compound  system  theory  remark  result
adsorbed Si3H8 + adsorbed Cl → adsorbed SiH3SiH2SiH2 + adsorbed HCl on Si-terminated TaSi2(10-12)  -  harmonic transition-state theory on optB88-vdW//rev-vdW-DF2  the same calculation in rev-vdW-DF2 missed its lab check on barriers; only an estimate, as no saddle converged  log10 of the forward rate constant in s⁻¹ (200 °C, per site at unit coverages) 5.6; log10 of the forward rate constant in s⁻¹ (300 °C, per site at unit coverages) 6.7; log10 of the forward rate constant in s⁻¹ (400 °C, per site at unit coverages) 7.4; log10 of the backward rate constant in s⁻¹ (300 °C, per site at unit coverages) 10.9
bond scission of adsorbed Mo(CO)4 that gives Mo(CO)3* and CO* on the Si-terminated (110) surface of Mo3Si  -  harmonic transition-state theory on r2SCAN+rVV10//rev-vdW-DF2  the same calculation in rev-vdW-DF2 missed its lab check on barriers; no saddle, as the path falls straight to the products  log10 of the forward rate constant in s⁻¹ (200 °C) 8.4; log10 of the forward rate constant in s⁻¹ (300 °C) 9.1; log10 of the forward rate constant in s⁻¹ (400 °C) 9.6; log10 of the backward rate constant in s⁻¹ (300 °C, per site at unit coverages) 1.8
Langmuir–Hinshelwood reaction HI(a) + O(a) → OH(a) + I(a) on the Si-terminated (011) face of PtSi (Miller indices for b < a < c)  -  harmonic transition-state theory on optB88-vdW//rev-vdW-DF2  the same calculation in rev-vdW-DF2 missed its lab check on barriers; the surface itself rearranges  log10 of the forward rate constant in s⁻¹ (200 °C, per site at unit coverages) 11.7; log10 of the forward rate constant in s⁻¹ (300 °C, per site at unit coverages) 11.6; log10 of the forward rate constant in s⁻¹ (400 °C, per site at unit coverages) 11.6; log10 of the backward rate constant in s⁻¹ (300 °C, per site at unit coverages) -7.0
the reaction COH* → OH* + C* on Al/Sc-terminated Al3Sc(111)  -  harmonic transition-state theory on r2SCAN+rVV10//rev-vdW-DF2  the same calculation in rev-vdW-DF2 missed its lab check on barriers; no saddle, as the path falls straight to the products  log10 of the forward rate constant in s⁻¹ (200 °C) 9.5; log10 of the forward rate constant in s⁻¹ (300 °C) 10.1; log10 of the forward rate constant in s⁻¹ (400 °C) 10.6
dissociation of Ta(NH2)Cl* into Ta(NH)Cl* and H* on N-terminated ε-TaN(10-11)  -  harmonic transition-state theory on r2SCAN+rVV10//rev-vdW-DF2  the same calculation in rev-vdW-DF2 missed its lab check on barriers  log10 of the forward rate constant in s⁻¹ (200 °C) 5.3; log10 of the forward rate constant in s⁻¹ (300 °C) 6.7; log10 of the forward rate constant in s⁻¹ (400 °C) 7.6; log10 of the backward rate constant in s⁻¹ (300 °C, per site at unit coverages) -3.5
reaction Hf(N(CH3)2)2(NH)* → Hf(HN(CH3)2)(N(CH3)2)N* on Hf/N-terminated HfN(100)  -  harmonic transition-state theory on optB88-vdW//rev-vdW-DF2  the same calculation in rev-vdW-DF2 missed its lab check on barriers; the program warned about an electronic state  log10 of the forward rate constant in s⁻¹ (200 °C) -5.8; log10 of the forward rate constant in s⁻¹ (300 °C) -2.4; log10 of the forward rate constant in s⁻¹ (400 °C) 0.1; log10 of the backward rate constant in s⁻¹ (300 °C) 8.0
the reaction Al(dmap)(CH3)2* → Al(CH3)2* + dmap* on Al/Ni-terminated NiAl(110)  dmap: 1-dimethylamino-2-propoxide  harmonic transition-state theory on rev-vdW-DF2  this method missed its lab check on barriers; DFT didn't follow the whole path  log10 of the forward rate constant in s⁻¹ (200 °C) 0.7; log10 of the forward rate constant in s⁻¹ (300 °C) 3.0; log10 of the forward rate constant in s⁻¹ (400 °C) 4.7; log10 of the backward rate constant in s⁻¹ (300 °C, per site at unit coverages) 4.9; log10 of the reaction probability per collision from the gas (300 °C) -3.3
decomposition of adsorbed CHC(O)CHCO to adsorbed OCCHCO and adsorbed CH on the Co(0001) surface  -  harmonic transition-state theory on optB88-vdW//rev-vdW-DF2  the same calculation in rev-vdW-DF2 missed its lab check on barriers  log10 of the forward rate constant in s⁻¹ (200 °C) 9.4; log10 of the forward rate constant in s⁻¹ (300 °C) 10.1; log10 of the forward rate constant in s⁻¹ (400 °C) 10.5; log10 of the backward rate constant in s⁻¹ (300 °C, per site at unit coverages) 6.3
decomposition of adsorbed CCHC(O)CCHC to adsorbed CCHC(C)O and adsorbed CHC on the Mo(110) surface  -  harmonic transition-state theory on r2SCAN+rVV10//rev-vdW-DF2  the same calculation in rev-vdW-DF2 missed its lab check on barriers  log10 of the forward rate constant in s⁻¹ (200 °C) 6.8; log10 of the forward rate constant in s⁻¹ (300 °C) 7.9; log10 of the forward rate constant in s⁻¹ (400 °C) 8.7; log10 of the backward rate constant in s⁻¹ (300 °C, per site at unit coverages) 1.4
dissociation of Al(CH3CH(CH3)O)I* into AlI* and CH3CH(CH3)O* on Al-terminated γ-TiAl(110)  -  harmonic transition-state theory on RPBE//rev-vdW-DF2  -  log10 of the forward rate constant in s⁻¹ (200 °C) 4.3; log10 of the forward rate constant in s⁻¹ (300 °C) 5.7; log10 of the forward rate constant in s⁻¹ (400 °C) 6.8; log10 of the backward rate constant in s⁻¹ (300 °C, per site at unit coverages) 8.3
the reaction TiNBr2* + H* → TiNBr* + HBr* on N/Ti-terminated TiN(100)  -  harmonic transition-state theory on r2SCAN+rVV10//rev-vdW-DF2  the same calculation in rev-vdW-DF2 missed its lab check on barriers; freeing the products takes more than this barrier; only an estimate, as no saddle converged; a reactant or product has no intact minimum  log10 of the forward rate constant in s⁻¹ (200 °C, per site at unit coverages) -11.5; log10 of the forward rate constant in s⁻¹ (300 °C, per site at unit coverages) -7.0; log10 of the forward rate constant in s⁻¹ (400 °C, per site at unit coverages) -3.8
the reaction NbH* → Nb* + H* on Si-terminated NbSi2(10-12)  -  harmonic transition-state theory on optB88-vdW//rev-vdW-DF2  the same calculation in rev-vdW-DF2 missed its lab check on barriers; the surface itself rearranges  log10 of the forward rate constant in s⁻¹ (200 °C) 7.9; log10 of the forward rate constant in s⁻¹ (300 °C) 8.8; log10 of the forward rate constant in s⁻¹ (400 °C) 9.5; log10 of the backward rate constant in s⁻¹ (300 °C, per site at unit coverages) 8.7
reaction Ni(acac)2* + H* → Ni(acac)* + Hacac* on Ni/Si-terminated NiSi(111) precovered with 2.6 H per nm²  1.54 nm² cell, Hacac: acetylacetone (enol), acac: acetylacetonate  harmonic transition-state theory on RPBE//rev-vdW-DF2  the layer rearranges into a higher form than its reference, and a lower one may exist; only an estimate, as no saddle converged; may be too fast, as any rise to the separated fragments isn't counted  log10 of the forward rate constant in s⁻¹ (200 °C, per site at unit coverages) -3.1; log10 of the forward rate constant in s⁻¹ (300 °C, per site at unit coverages) -0.5; log10 of the forward rate constant in s⁻¹ (400 °C, per site at unit coverages) 1.3
CH3CH2C(C)O* + O* → CH3CHC(C)O* + OH* on Ru(10-15)  -  harmonic transition-state theory on optB88-vdW//rev-vdW-DF2  the same calculation in rev-vdW-DF2 missed its lab check on barriers  log10 of the forward rate constant in s⁻¹ (200 °C, per site at unit coverages) -0.1; log10 of the forward rate constant in s⁻¹ (300 °C, per site at unit coverages) 2.2; log10 of the forward rate constant in s⁻¹ (400 °C, per site at unit coverages) 3.8; log10 of the backward rate constant in s⁻¹ (300 °C, per site at unit coverages) 2.5
bond scission of adsorbed Ti(CH3)Br3 that gives TiBr3* and CH3* on the Al-terminated (110) surface of Al3Ti  -  harmonic transition-state theory on r2SCAN+rVV10//rev-vdW-DF2  the same calculation in rev-vdW-DF2 missed its lab check on barriers; a stray imaginary mode, so a lower structure may lie near; may include the slab's own magnetism; no saddle was found on the path  log10 of the forward rate constant in s⁻¹ (200 °C) 10.4; log10 of the forward rate constant in s⁻¹ (300 °C) 11.2; log10 of the forward rate constant in s⁻¹ (400 °C) 11.9
H loss from cyclo[C(CH)CHCHCHCH]* to the surface, giving cyclo[C(C)CHCHCHCH]* + H*, on Ir(111)  -  harmonic transition-state theory on rev-vdW-DF2  this method missed its lab check on barriers  log10 of the forward rate constant in s⁻¹ (200 °C) 7.7; log10 of the forward rate constant in s⁻¹ (300 °C) 8.7; log10 of the forward rate constant in s⁻¹ (400 °C) 9.4; log10 of the backward rate constant in s⁻¹ (300 °C, per site at unit coverages) 7.8
decomposition of adsorbed CH3C(CH)CH2 to adsorbed CH3CCH and adsorbed CH2 on the Cu(111) surface  -  harmonic transition-state theory on r2SCAN+rVV10//rev-vdW-DF2  the same calculation in rev-vdW-DF2 missed its lab check on barriers  log10 of the forward rate constant in s⁻¹ (200 °C) -2.4; log10 of the forward rate constant in s⁻¹ (300 °C) 0.3; log10 of the forward rate constant in s⁻¹ (400 °C) 2.3; log10 of the backward rate constant in s⁻¹ (300 °C, per site at unit coverages) 6.7
the reaction SiI* → I* + Si* on Ru/Si-terminated CsCl-type RuSi(110)  -  harmonic transition-state theory on RPBE//rev-vdW-DF2  -  log10 of the forward rate constant in s⁻¹ (200 °C) 5.8; log10 of the forward rate constant in s⁻¹ (300 °C) 7.0; log10 of the forward rate constant in s⁻¹ (400 °C) 7.8; log10 of the backward rate constant in s⁻¹ (300 °C, per site at unit coverages) 9.0
CH3I(ads) → CH3(ads) + I(ads) on Si-terminated C54-phase TiSi2(111)  -  harmonic transition-state theory on optB88-vdW//rev-vdW-DF2  the same calculation in rev-vdW-DF2 missed its lab check on barriers  log10 of the forward rate constant in s⁻¹ (200 °C) 5.0; log10 of the forward rate constant in s⁻¹ (300 °C) 6.4; log10 of the forward rate constant in s⁻¹ (400 °C) 7.3; log10 of the backward rate constant in s⁻¹ (300 °C, per site at unit coverages) -2.9; log10 of the reaction probability per collision from the gas (300 °C) -4.1
the reaction Rh(CH3C(O)CHC(CH2)O)(acac)2* → Rh(acac)2* + CH3C(O)CHC(CH2)O* on Rh(111)  acac: acetylacetonate  harmonic transition-state theory on optB88-vdW//rev-vdW-DF2  the same calculation in rev-vdW-DF2 missed its lab check on barriers  log10 of the forward rate constant in s⁻¹ (200 °C) 5.0; log10 of the forward rate constant in s⁻¹ (300 °C) 6.6; log10 of the forward rate constant in s⁻¹ (400 °C) 7.8; log10 of the backward rate constant in s⁻¹ (300 °C, per site at unit coverages) 2.9
the reaction MoI* → Mo* + I* on Si-terminated tetragonal MoSi2(112)  -  harmonic transition-state theory on rev-vdW-DF2  this method missed its lab check on barriers  log10 of the forward rate constant in s⁻¹ (200 °C) 4.0; log10 of the forward rate constant in s⁻¹ (300 °C) 5.4; log10 of the forward rate constant in s⁻¹ (400 °C) 6.5; log10 of the backward rate constant in s⁻¹ (300 °C, per site at unit coverages) 11.8
cleavage of hydrogen from surface-bound CH3CHCHC, with CH3CCHC and H both staying adsorbed, on θ-CuAl2(001) terminated by aluminum  -  harmonic transition-state theory on RPBE//rev-vdW-DF2  -  log10 of the forward rate constant in s⁻¹ (200 °C) 0.0; log10 of the forward rate constant in s⁻¹ (300 °C) 2.4; log10 of the forward rate constant in s⁻¹ (400 °C) 4.0
reaction Ru(C6H6)(chd)* → Ru(chd)* + C6H6* on Al-terminated RuAl(100)  chd: 1,3-cyclohexadiene  harmonic transition-state theory on RPBE//rev-vdW-DF2  only an estimate, as no saddle converged; the reactant is unbound in this method, so this means little  log10 of the forward rate constant in s⁻¹ (200 °C) -3.7; log10 of the forward rate constant in s⁻¹ (300 °C) -0.8; log10 of the forward rate constant in s⁻¹ (400 °C) 1.2
elementary step Ta(CH3)3Cl2* + Al(CH3)2* → Ta(CH3)3Cl* + Al(CH3)2Cl* on Al-terminated Al3Ta(110)  -  harmonic transition-state theory on r2SCAN+rVV10//rev-vdW-DF2  the same calculation in rev-vdW-DF2 missed its lab check on barriers; an adsorbed state has a lower form, perhaps behind a barrier; only an estimate, as no saddle converged  log10 of the forward rate constant in s⁻¹ (200 °C, per site at unit coverages) 9.3; log10 of the forward rate constant in s⁻¹ (300 °C, per site at unit coverages) 9.9; log10 of the forward rate constant in s⁻¹ (400 °C, per site at unit coverages) 10.3